Computed values

| Crystal | Case | Functional | Remark | Harmonic frequency [cm-1] |
|---|---|---|---|---|
| Si(100)-(2×1), with one H on each dimer atom | loss peak (mostly the Si-H stretch of SiH bonded to three Si) in the infrared difference spectrum (after less before, reacting groups only, field normal to the surface, 20 cm-1 line width) of the step Si-H* + SiMe3(NMe2) → Si-SiMe3* + HNMe2, 1.2 nm² cell | r²SCAN+rVV10 | the product may have lower forms | 2156 |